DFT results

- Ba2AuIn3 (space group Cm): DFT-r2SCAN (remark: the magnetic order is undecided) magnetization M 0.1 μ_B/atom
- A15 V3Sb (space group Pm-3n): DFT-r2SCAN magnetization M 0.0 μ_B/atom
- LiMn3S6 (space group P-3m1): r2SCAN+rVV10 magnetization M 1.0 μ_B/atom
- BaP2 (space group P2_1/c): DFT-r2SCAN magnetization M 0.0 μ_B/atom
- LaIr2Ge2 (space group P4/nmm): DFT-r2SCAN magnetization M 0.0 μ_B/atom
- Ba3Si6O9N4 (space group P3): DFT-r2SCAN magnetization M 0.0 μ_B/atom
- SrTeO4 (space group Pbcn): DFT-r2SCAN magnetization M 0.0 μ_B/atom
- Sm2MnTiO6 (space group P2_1/c): DFT-r2SCAN (remark: 4f moments left out) magnetization M 0.0 μ_B/atom
- Ni6SnTe2 (space group I4mm): DFT-r2SCAN (remark: the magnetic order is undecided) magnetization M 0.0 μ_B/atom
- SiBr2Cl2 (space group P2_1/c): rev-vdW-DF2 magnetization M 0.0 μ_B/atom
- Sr5Cr5O14 (space group R-3m): r2SCAN+U magnetization M 0.0 μ_B/atom
- Co5Al6 (space group Immm): DFT-r2SCAN (remark: the magnetic order is undecided) magnetization M 0.0 μ_B/atom